Simulation summary

Se substituting for O in alpha-quartz GeO2 in P3121 (4.17% Se) was studied in r2SCAN+rVV10, where its calculated widest band gap in the vicinity of the Fermi level equals 2.490 eV and its calculated HOMO-LUMO gap equals 2.490 eV. In experiments on undoped GeO2 (hexagonal, quartz type, P3121), the band gap is 6.6 eV.
Within r2SCAN0, V_{S}[0] (site 2 of 3) in Mo₃WS₃Te₅ in Pm, #6 (cell size N_atoms = 24) is found to have a calculated widest band gap in the vicinity of the Fermi level of 1.184 eV and a calculated HOMO-LUMO gap of 1.184 eV.
Within HSE12, Sn₂Zn₂NAs₃ in C2, #5 is found to have a calculated widest band gap in the vicinity of the Fermi level of 0.626 eV and a calculated HOMO-LUMO gap of 0.626 eV.
Os_{Ru} in half-Heusler RuVSb (substituted fraction x = 1/8) was studied in HSE, where its calculated widest band gap in the vicinity of the Fermi level equals 1.133 eV and its calculated HOMO-LUMO gap equals 1.133 eV.